DFT results

Task: estimate the PET-OMAD-S+D3(BJ) (machine-learned potential) result for GeN2Zn (R3m) (ε = +2% along [0001], all other strain components zero).
Answer: wavenumber of the lowest-lying optical phonon at the Brillouin zone centre (negative if imaginary) 115.8 cm^-1

Q: What does CHGNet 0.3.0+D3(BJ) (machine-learned potential) give for cubic Br3CsPb (Pm-3m)?
A: The wavenumber of the lowest-lying optical phonon at the Brillouin zone centre (negative if imaginary) is -26.03 cm^-1.

Q: What does MACE-MPA-0 (machine-learned potential) give for Mg6S2Se3Te (P3m1)?
A: The wavenumber of the lowest-lying optical phonon at the Brillouin zone centre (negative if imaginary) is 29.47 cm^-1.

Task: estimate the DFT-PBEsol result for NbO3Rb (Amm2) (at the lattice parameters of KNbO3).
Answer: wavenumber of the lowest-lying optical phonon at the Brillouin zone centre (negative if imaginary) -42.47 cm^-1

Task: estimate the PET-OMat-S (machine-learned potential) result for ordered CdSe0.2Te0.8 (R3m).
Answer: wavenumber of the lowest-lying optical phonon at the Brillouin zone centre (negative if imaginary) 20.94 cm^-1

Q: What does DFT (LDA) give for δ-H2Zr (Fm-3m)?
A: The wavenumber of the lowest-lying optical phonon at the Brillouin zone centre (negative if imaginary) is 1109 cm^-1.

Q: What does DFT-PBEsol give for BaFeH6Zn (F-43m)?
A: The wavenumber of the lowest-lying optical phonon at the Brillouin zone centre (negative if imaginary) is -241.5 cm^-1 and the ⟨ε∞⟩ is 8.514.

Task: estimate the rigid-ion Morse (force field) result for Mg2O4Si (P-3m1) (ε = +2% along [0001], all other strain components zero).
Answer: wavenumber of the lowest-lying optical phonon at the Brillouin zone centre (negative if imaginary) 100.1 cm^-1